Calculations on an O atom (bonded to 4 Hf at 2.02 to 2.19 Å; 1.9 Å from the defect's centre; 1.6 Å into the amorphous HfO2 from the interface) at an O vacancy (charge +2; 0.5 Å into the amorphous HfO2 from the interface) in a stack of amorphous HfO<sub>2</sub> film on amorphous Al<sub>2</sub>O<sub>3</sub> with r2SCAN ΔSCF on HSE06 geometries (remark: atoms' shifts narrowly missed their lab check; one small model of the interface; includes a wider rearrangement of the stack; atoms move off their sites) yield a core-level O 1s binding-energy shift (relative to the same atom without the defect) of 0.74 eV.
With r2SCAN ΔSCF on HSE06+D3(BJ) geometries, we obtain for an O atom (bonded to 3 Hf at 2.01 to 2.17 Å; 2.5 Å from the defect's centre; 4.1 Å into the amorphous HfO2 from the interface) at an O vacancy (charge 0; 3.2 Å into the amorphous HfO2 from the interface) in a stack of a-HfO<sub>2</sub>/1L-WS<sub>2</sub> heterostructure (remark: atoms' shifts narrowly missed their lab check; one small model of the interface) a core-level O 1s binding-energy shift (relative to the mean line inside the amorphous HfO2 without the defect) of 0.00 eV.
With PBEsol ΔSCF on HSE06 geometries, we obtain for an O atom (bonded to 3 Al at 1.82 to 1.88 Å and 1 Zn at 2.23 Å; 4.6 Å from the defect's centre; 0.2 Å into the amorphous Al2O3 from the interface) at an O vacancy (charge +2; 2.2 Å into the amorphous InGaZn4O7 from the interface) in a stack of amorphous Al2O3 on amorphous InGaZn4O7 (remark: atoms' shifts narrowly missed their lab check; one small model of the interface) a core-level O 1s binding-energy shift (relative to the mean line inside the amorphous Al2O3 without the defect) of 1.72 eV, an initial-state part of the O 1s shift (relative to the mean line inside the amorphous Al2O3 without the defect) of 1.93 eV and a final-state (screening) part of the O 1s shift (relative to the mean line inside the amorphous Al2O3 without the defect) of -0.21 eV.
Calculations on an O atom (bonded to 1 C at 1.45 Å and 1 Si at 1.68 Å with an angle of 118°; 2.3 Å from the defect's centre; 0.5 Å into the amorphous SiO2 from the interface) at an O vacancy (charge 0; 0.6 Å into the amorphous SiO2 from the interface) in a stack of SiO<sub>2</sub> on a 4H-SiC(11-20) substrate with PBEsol ΔSCF on HSE06 geometries (remark: atoms' shifts narrowly missed their lab check; one small model of the interface) yield a core-level O 1s binding-energy shift (relative to the mean line inside the amorphous SiO2 without the defect) of -0.91 eV, an initial-state part of the O 1s shift (relative to the mean line inside the amorphous SiO2 without the defect) of 0.43 eV and a final-state (screening) part of the O 1s shift (relative to the mean line inside the amorphous SiO2 without the defect) of -1.34 eV.
With LAK ΔSCF on r2SCAN geometries, we obtain for an O atom (neighbours Zn at 1.91 Å (which has 4 O), Zn at 2.00 Å (4 O), Zn at 2.01 Å (4 O), In at 2.13 Å (4 O); 2.89 Å from the defect) at an O vacancy (charge 0; the missing O was bonded to 1 In and 2 Zn; nearest metals Zn at 1.4 Å, Zn at 1.7 Å, In at 1.9 Å, Zn at 3.4 Å and Zn at 3.5 Å) in amorphous oxide of In and Zn in the atomic ratio 1:1 (remark: not checked against measurements; a learned potential made the glass) a core-level O 1s binding-energy shift (relative to its element's mean in the defect-free film) of 0.04 eV.
With PBEsol ΔSCF on r2SCAN geometries, we obtain for the complex formed by a missing O atom and H at an interstitial site in rhombohedral perovskite AlLaO<sub>3</sub> (charge +1, atom: O with 2 Al at 1.88 to 1.93 Å and 4 La at 2.59 to 2.81 Å, 2.6 Å from the defect) (remark: such values missed their lab check; the H fills the vacancy) a core-level O 1s binding-energy shift (relative to the perfect crystal) of 0.21 eV.
With r2SCAN ΔSCF on HSE06 geometries, we obtain for an O atom (bonded to 1 H at 0.96 Å, 2 Zn at 2.07 to 2.16 Å and 1 In at 2.32 Å; bonded to the added H; 2.7 Å into the amorphous InGaZnO4 from the interface) at an O vacancy with added H (charge +3; 3.0 Å into the amorphous InGaZnO4 from the interface) in a stack of amorphous SiO<sub>2</sub> film on amorphous InGaZnO<sub>4</sub> (remark: atoms' shifts narrowly missed their lab check; one small model of the interface; includes a wider rearrangement of the stack; an unsure alignment; atoms move off their sites; the passivant doesn't stay bonded at the defect) a core-level O 1s binding-energy shift (relative to the mean line inside the amorphous InGaZnO4 without the defect) of 2.00 eV.
With PBEsol ΔSCF on r2SCAN+rVV10 geometries, we obtain for an O atom (bonded to H and C) of intact adsorbed acetylacetone (enol) on clean hexagonal 4H-SiC(11-20) (coverage 0.93 per nm²) (remark: not checked against measurements; at best metastable, as a reacted form is lower) a core-level O 1s binding-energy shift (relative to O bonded to H and C in gaseous Hacac) of -1.69 eV.
Calculations on an O atom (bonded to 4 Zr at 2.07 to 2.78 Å; 3.1 Å from the defect's centre; 5.9 Å into the amorphous ZrO2 from the other interface) at an O vacancy (charge +2; 5.7 Å into the amorphous ZrO2 from the interface) in a stack of amorphous ZrO2 on amorphous Al2O3 with r2SCAN ΔSCF on HSE06 geometries (remark: atoms' shifts narrowly missed their lab check; one small model of the interface; includes a wider rearrangement of the stack) yield a core-level O 1s binding-energy shift (relative to the mean line inside the amorphous ZrO2 without the defect) of 0.61 eV.
With HSE06 ΔSCF on r2SCAN geometries, we obtain for the complex formed by a Ta atom occupying a Hf lattice site and a missing Hf atom in ordered Hf<sub>0.5</sub>Zr<sub>0.5</sub>O<sub>2</sub> (space group Pc) (polar orthorhombic phase, Hf and Zr in alternate (001) planes, charge -3, atom: O with 2 Zr at 2.05 to 2.10 Å and 1 Hf at 2.12 Å, 2.3 Å from the defect) (remark: such values missed their lab check) a core-level O 1s binding-energy shift (relative to the same site in the perfect crystal) of -1.26 eV and a core-level O 1s binding-energy shift (relative to the mean over O's sites in the perfect crystal) of -1.03 eV.
With HSE06 ΔSCF, we obtain for an O atom (bonded to 1 H at 0.97 Å and 3 Al at 1.91 to 1.99 Å; bonded to the added H; 4.6 Å into the amorphous Al2O3 from the interface) at an O vacancy with added H and F (charge +2; 1.5 Å into the amorphous Al2O3 from the interface) in a stack of amorphous Al<sub>2</sub>O<sub>3</sub> film on amorphous In<sub>3</sub>GaZn<sub>2</sub>O<sub>8</sub> (remark: atoms' shifts narrowly missed their lab check; one small model of the interface; includes a wider rearrangement of the stack) a core-level O 1s binding-energy shift (relative to the same atom without the defect) of 3.47 eV.
Calculations on an O atom (bonded to 3 Hf at 2.01 to 2.12 Å; 2.4 Å from the defect's centre; 3.2 Å into the monoclinic HfO2(001) from the electrode's outer plane) at interstitial H (0.9 Å outside the electrode's outer plane) in a stack of m-HfO<sub>2</sub>(001) with TiN(111) top and bottom electrodes with r2SCAN ΔSCF (remark: atoms' shifts narrowly missed their lab check; one small model of the interface) yield a core-level O 1s binding-energy shift (relative to the same atom without the defect) of -0.01 eV.
Calculations on an O atom (neighbours Zn at 1.86 Å (which has 4 O), Zn at 1.90 Å (4 O), In at 2.09 Å (6 O); 2.34 Å from the defect) at interstitial H (charge -1; as H on metal; nearest metals In at 1.9 Å, In at 2.0 Å, Zn at 2.5 Å, Zn at 2.8 Å and In at 3.0 Å) in amorphous oxide of In and Zn in the atomic ratio 2:1 with HSE06 ΔSCF on r2SCAN geometries (remark: not checked against measurements; a learned potential made the glass; usually not the lowest form at this charge; without the cell's charged background, about 0.2 eV higher per unit of positive charge) yield a core-level O 1s binding-energy shift (relative to its element's mean in the defect-free film) of -0.67 eV.
With HSE06 ΔSCF on r2SCAN geometries, we obtain for an O atom (neighbours Ga at 1.91 Å (which has 4 O), Zn at 2.03 Å (4 O), Ga at 2.13 Å (5 O), Ga at 2.21 Å (5 O); 3.1 Å from the defect) at an O vacancy (charge +2; the missing O was bonded to 2 Ga and 1 Zn; nearest metals Zn at 2.2 Å, Ga at 2.4 Å, Ga at 2.9 Å, Zn at 3.3 Å and Ga at 3.3 Å) in amorphous Ga-Zn oxide (Ga:Zn = 5:1) (remark: not checked against measurements; a learned potential made the glass; includes a lasting rearrangement of the glass; without the cell's charged background, about 0.2 eV higher per unit of positive charge) a core-level O 1s binding-energy shift (relative to its element's mean in the defect-free film) of -0.11 eV.
Calculations on an O atom (bonded to 2 Hf at 1.91 to 1.99 Å with an angle of 122°; 2.2 Å from the defect's centre; 2.3 Å into the amorphous HfO2 from the electrode's outer plane) at a Ti vacancy (in the electrode's outer plane) in a stack of amorphous HfO2 between Ti3AlC(001) electrodes with PBEsol ΔSCF on r2SCAN geometries (remark: atoms' shifts narrowly missed their lab check; one small model of the interface; the stack's own moments are left out; the shift's zero is unsure by a few tenths of an eV) yield a core-level O 1s binding-energy shift (relative to the mean line 3 to 5.5 Å from the metal in the amorphous HfO2 without the defect) of -0.58 eV, an initial-state part of the O 1s shift (relative to the mean line 3 to 5.5 Å from the metal in the amorphous HfO2 without the defect) of -0.48 eV and a final-state (screening) part of the O 1s shift (relative to the mean line 3 to 5.5 Å from the metal in the amorphous HfO2 without the defect) of -0.10 eV.
With r2SCAN ΔSCF on HSE06 geometries, we obtain for an O atom (bonded to 2 Si at 1.64 to 1.66 Å with an angle of 137°; 1.7 Å from the defect's centre; 1.9 Å into the amorphous SiO2 from the interface) at a Si dangling bond (backed by two O and one Si) (charge 0; spin moment 1 μB; 1.4 Å into the amorphous SiO2 from the interface) in a stack of Si(111)–SiO<sub>2</sub> interface (remark: atoms' shifts narrowly missed their lab check; one small model of the interface; the mean of any spin-split line) a core-level O 1s binding-energy shift (relative to the mean line inside the amorphous SiO2 without the defect) of -0.82 eV.
Calculations on an O atom (neighbours Zn at 1.91 Å (which has 4 O), Zn at 1.93 Å (4 O), Zn at 1.96 Å (4 O); 3.11 Å from the defect) at an O vacancy (charge +2; the missing O was bonded to 2 In and 2 Zn; nearest metals Zn at 1.8 Å, In at 2.6 Å, Zn at 2.6 Å, In at 2.7 Å and In at 3.4 Å) in amorphous 2:1:3 indium-gallium-zinc oxide with HSE06 ΔSCF on r2SCAN geometries (remark: not checked against measurements; a learned potential made the glass; includes a lasting rearrangement of the glass; without the cell's charged background, about 0.2 eV higher per unit of positive charge) yield a core-level O 1s binding-energy shift (relative to its element's mean in the defect-free film) of -0.62 eV.
Calculations on a surface O atom (bonded to 5 La; 3.3 Å below the adsorbate-free surface's top heavy atom) beside reacted XeF2 (split into Xe (with no bond to the surface) and 2 × F (on La)) on hydroxylated hexagonal La2O3(0001), with 10.0 OH per nm² (coverage 0.83 per nm²) with HSE06 ΔSCF on r2SCAN+rVV10 geometries (remark: its lab check passed, but had no case like this; one of several forms of this termination; the surface is metastable, as it has a lower form; the substrate's O line converged slowly; other products may be lower; a little less sure, as it converged slowly) yield a core-level O 1s binding-energy shift (relative to the substrate's own line) of -0.27 eV.
With r2SCAN ΔSCF, we obtain for an O atom (of a hydroxyl; neighbours Zn at 2.03 Å (which has 5 O), Zn at 2.19 Å (4 O), In at 2.28 Å (6 O); H at 0.982 Å; 0.98 Å from the defect) at an O vacancy holding two H (charge +2; as one H on metal and a hydroxyl; the missing O was bonded to 2 Ga and 1 Zn; nearest metals Ga at 1.8 Å, Ga at 1.9 Å, Zn at 2.6 Å, Zn at 3.2 Å and Ga at 3.4 Å) in amorphous 1:3:6 indium-gallium-zinc oxide (remark: a learned potential made the glass; without the cell's charged background, about 0.2 eV higher per unit of positive charge) a core-level O 1s binding-energy shift (relative to its element's mean in the defect-free film) of 1.57 eV.
With r2SCAN ΔSCF on HSE06 geometries, we obtain for an O atom (bonded to 1 H at 0.96 Å, 1 Si at 1.67 Å and 1 Hf at 2.30 Å; bonded to the added H; 0.9 Å into the amorphous SiO2 from the interface) at interstitial H (charge +1; 1.4 Å into the amorphous SiO2 from the interface) in a stack of (100)-oriented orthorhombic HfO<sub>2</sub> on amorphous SiO<sub>2</sub> (remark: atoms' shifts narrowly missed their lab check; one small model of the interface; includes this model's interface dipole) a core-level O 1s binding-energy shift (relative to the mean line inside the orthorhombic HfO2 without the defect) of 3.04 eV.
With PBEsol ΔSCF on r2SCAN+rVV10 geometries, we obtain for an O atom (in CH3O3S; bonded to S; one of 2 alike) of reacted MeSO3H (split into CH3O3S (on Cu) and H (on O)) on bare (111) face of Cu<sub>2</sub>O (coverage 0.81 per nm²) (remark: not checked against measurements; another termination may be more stable; the surface is metastable, as it has a lower form; includes a rearrangement of the slab; other products may be lower) a core-level O 1s binding-energy shift (relative to O bonded to S in gaseous MeSO3H) of -1.82 eV.
With r2SCAN ΔSCF, we obtain for an O atom (of a hydroxyl; neighbours Ga at 1.86 Å (which has 4 O), Zn at 2.02 Å (4 O); H at 0.986 Å; 0.99 Å from the defect) at interstitial H (charge +1; as a hydroxyl; nearest metals Ga at 2.3 Å, Ga at 2.3 Å, Zn at 2.4 Å, Ga at 2.7 Å and Zn at 3.0 Å) in amorphous oxide of Ga and Zn in the atomic ratio 1:1 (remark: a learned potential made the glass; includes a lasting rearrangement of the glass; without the cell's charged background, about 0.2 eV higher per unit of positive charge) a core-level O 1s binding-energy shift (relative to its element's mean in the defect-free film) of 1.13 eV.
With HSE06 ΔSCF on r2SCAN geometries, we obtain for an O atom (neighbours Ga at 1.91 Å (which has 4 O), Zn at 1.96 Å (4 O), Zn at 2.11 Å (4 O), In at 2.20 Å (5 O); 2.18 Å from the defect) at an O vacancy (charge +2; the missing O was bonded to 3 Ga and 1 Zn; nearest metals Ga at 2.1 Å, Ga at 2.3 Å, Ga at 2.3 Å, Zn at 2.4 Å and Ga at 3.0 Å) in amorphous In-Ga-Zn oxide (In:Ga:Zn = 1:3:2) (remark: not checked against measurements; a learned potential made the glass; without the cell's charged background, about 0.2 eV higher per unit of positive charge) a core-level O 1s binding-energy shift (relative to its element's mean in the defect-free film) of 0.71 eV.
With PBEsol ΔSCF on HSE06 geometries, we obtain for an O atom (bonded to 1 H at 0.99 Å and 3 Hf at 2.14 to 2.40 Å; bonded to the added H; 2.6 Å into the amorphous HfO2 from the interface) at interstitial H (charge +1; 1.8 Å into the amorphous HfO2 from the interface) in a stack of amorphous HfO<sub>2</sub> film on amorphous InGaZn<sub>4</sub>O<sub>7</sub> (remark: atoms' shifts narrowly missed their lab check; one small model of the interface) a core-level O 1s binding-energy shift (relative to the same atom without the defect) of 1.93 eV, an initial-state part of the O 1s shift (relative to the same atom without the defect) of 1.28 eV and a final-state (screening) part of the O 1s shift (relative to the same atom without the defect) of 0.65 eV.